Simulation summary

We ran PBEsol on HSE06 geometries on the complex formed by selenium on a lattice site and sulfur on a lattice site in silicon (charge +1, spin 1/2, about C3v symmetry, nucleus: Si with 4 Si at 2.35 to 2.37 Å, 5.9 Å from the atom with the most spin, mean of 6 alike) (remark: probably depends on the cell's size; sensitive to the k-mesh) and found that its atomic spin population (Voronoi partitioning) is 0.006 electrons.

When niobium on a lattice site in diamond (carbon) (charge 0, spin 1/2, about D2d symmetry, nucleus: C with 4 C at 1.49 to 1.56 Å, 2.6 Å from the atom with the most spin, mean of 8 alike) is calculated with r2SCAN on HSE06 geometries, the atomic spin population (Voronoi partitioning) is 0.018 electrons.

We ran HSE06 on the complex formed by nitrogen replacing oxygen and nitrogen replacing oxygen in hexagonal lanthana (space group P3̄m1, #164) (charge +1, spin 1/2, on the O site with 6 La at a mean 2.73 Å and the O site with 4 La at a mean 2.39 Å, about Cs symmetry, nucleus: La with 6 O at 2.35 to 2.78 Å and 1 N at 2.65 Å, 2.65 Å from the atom with the most spin) (remark: this charge is never the stable one) and found that its atomic spin population (Voronoi partitioning) is 0.020 electrons, its atomic s spin population ρs (PAW sphere) is 0.001 electrons, its local p-channel spin population (PAW-sphere projection) is 0.005 electrons, its d contribution to the site's PAW-sphere spin magnetisation is 0.007 electrons and its f-electron spin density integrated over the atomic PAW sphere is 0.005 electrons.

When the complex formed by a hydrogen interstitial defect and nitrogen replacing oxygen in bixbyite yttria (charge -1, spin 1/2, about C1 symmetry, nucleus: Y with 5 O at 2.24 to 2.39 Å, 1 N at 2.43 Å and 1 H at 2.53 Å, with the most spin) is calculated with r2SCAN on HSE06 geometries (remark: this charge is never the stable one), the atomic spin population (Voronoi partitioning) is 0.155 electrons.

We ran DD-PBE0 on HSE06 geometries on In on P's site in zinc-blende InP (space group F-43m) (charge 0, spin 1, about C3v symmetry, nucleus: In with 3 P at 2.53 to 2.56 Å and 1 In at 2.79 Å, 2.79 Å from the atom with the most spin, mean of 3 alike) and found that its atomic spin population (Voronoi partitioning) is 0.189 electrons.

When Fe on Ga's site next to Mg on Ga's site in beta-Ga2O3 (space group C2/m) (charge 0, spin 2, on the Ga site with 6 O at a mean 2.00 Å and the Ga site with 6 O at a mean 2.00 Å, about C1 symmetry, nucleus: Fe with 6 O at 1.79 to 2.10 Å, part of the defect and with the most spin) is calculated with HSE06, the atomic spin population (Voronoi partitioning) is 3.631 electrons, the atomic s spin population ρs (PAW sphere) is 0.016 electrons, the local p-channel spin population (PAW-sphere projection) is 0.024 electrons and the d contribution to the site's PAW-sphere spin magnetisation is 3.564 electrons.

We ran DD-PBE0 on HSE06 geometries on the complex formed by tungsten replacing hafnium and silicon replacing hafnium in HZO (space group Pc, #7) (polar orthorhombic phase, Hf and Zr in alternate (001) planes, charge +1, spin 1/2, about C1 symmetry, nucleus: Si with 4 O at 1.64 to 1.69 Å, part of the defect, 4.15 Å from the atom with the most spin) and found that its atomic spin population (Voronoi partitioning) is 0.000 electrons.

We ran PBEsol on HSE06 geometries on the complex formed by scandium replacing hafnium and niobium replacing hafnium in monoclinic hafnia (space group P2₁/c, #14) (charge +1, spin 1/2, about C1 symmetry, nucleus: Hf with 7 O at 2.05 to 2.23 Å, 2.23 Å from the atom with the most spin) and found that its atomic spin population (Voronoi partitioning) is -0.009 electrons.

When Zr on Si's site next to interstitial Cu in alpha-quartz SiO2 (space group P3221) (charge +2, spin 1/2, about C1 symmetry, nucleus: Zr with 4 O at 1.88 to 2.06 Å, part of the defect, 3.0 Å from the atom with the most spin) is calculated with DD-PBE0 on HSE06 geometries, the atomic spin population (Voronoi partitioning) is -0.003 electrons.

We ran r2SCAN on HSE06 geometries on B on Si's site next to F on C's site in 4H-SiC (space group P63mc) (4H polytype, charge +1, spin 1/2, on the hexagonal site of Si and the quasi-cubic site of C, about C1 symmetry, nucleus: Si with 4 C at 1.88 to 1.89 Å, 2.89 Å from the atom with the most spin) (remark: this charge is never the stable one) and found that its atomic spin population (Voronoi partitioning) is 0.022 electrons.

When the complex formed by a vacant nitrogen site and zirconium replacing aluminum in aluminum nitride (charge -1, spin 1/2, about Cs symmetry, nucleus: N with 4 Al at 1.87 to 1.95 Å, 3.52 Å from the atom with the most spin, mean of 2 alike) is calculated with r2SCAN on HSE06 geometries, the atomic spin population (Voronoi partitioning) is 0.061 electrons.

When the complex formed by indium replacing tin and gallium replacing tin in rutile tin dioxide (space group P4₂/mnm, #136) (charge -1, spin 1/2, about Cs symmetry, nucleus: Sn with 6 O at 2.05 to 2.09 Å, 3.61 Å from the atom with the most spin) is calculated with r2SCAN on HSE06 geometries, the atomic spin population (Voronoi partitioning) is -0.001 electrons.